DFT results

Compound	Case	Theory	Remark	Change in standard Gibbs free energy at 25 °C [kJ mol⁻¹]
the aqueous conversion of [Fe(C3H4N2)2(H2O)4]²⁺ (octahedral, quintet, ligand bound by 2 ring N, protonated at ring N ×2) to [Fe(C3H4N2)2(H2O)3]²⁺ (trigonal bipyramidal, quintet, ligand bound by 2 ring N, protonated at ring N ×2)	balanced by liquid water; ligand, in any protonation state: pyrazole	PBE0-D3(BJ)/SMD//B3LYP-D4 with no outer waters	not checked against measurements	1.9
the aqueous conversion of [Mg(C4H5O6)(H2O)5]⁺ (octahedral, singlet, ligand bound by 1 carboxyl O, protonated at alcohol O ×2 and carboxyl O) to [Mg(C4H5O6)(H2O)4]⁺ (octahedral, singlet, ligand bound by 1 alcohol OH and 1 carboxyl O, protonated at alcohol O, carboxyl O and coordinated alcohol O)	balanced by liquid water; ligand, in any protonation state: L-tartrate	ωB97M-V/SMD//B3LYP-D4 with no outer waters	not checked against measurements	-0.6